Simulation summary

cubic BaSrHfNbO$_6$ in F$\bar{4}$3m, cubic, N$_{O}$, 1 in 24 by PBEsol -> near-Fermi-level density of states (DOS, window half-width ≈ 0.4 eV) 0.189 states/eV per atom
cubic Ba$_2$ScHfO$_6$ in Fm$\bar{3}$m, cubic by r2SCAN -> near-Fermi-level density of states (DOS, window half-width ≈ 0.4 eV) 0.710 states/eV per atom
hexagonal MgYAu$_2$ in P6$_3$/mmc, hexagonal, In$_{Mg}$, 1 in 8 by r2SCAN -> near-Fermi-level density of states (DOS, window half-width ≈ 0.4 eV) 0.495 states/eV per atom
tetragonal TiPt$_2$Al in P4/mmm, tetragonal, V$_{Ti}^{×}$, 32-atom cell by SCAN+rVV10 -> near-Fermi-level density of states (DOS, window half-width ≈ 0.4 eV) 0.670 states/eV per atom